Computed values

- a 4-layer stack of GaS in AbbA CaaC BccB CbbC stacking, sites lettered from the bottom, anions in capitals: r²SCAN+rVV10 (remark: not checked against measurements) share of the conduction band minimum on layer 1 from the bottom 10 %, share of the conduction band minimum on layer 2 from the bottom 28 %, share of the conduction band minimum on layer 3 from the bottom 44 %, share of the conduction band minimum on layer 4 from the bottom 18 %
- 4-layer GaSe with AbbA CaaC AbbA BaaB stacking, sites lettered from the bottom, anions in capitals: r²SCAN+rVV10 (remark: not checked against measurements) share of the conduction band minimum on layer 1 from the bottom 19 %, share of the conduction band minimum on layer 2 from the bottom 32 %, share of the conduction band minimum on layer 3 from the bottom 31 %, share of the conduction band minimum on layer 4 from the bottom 18 %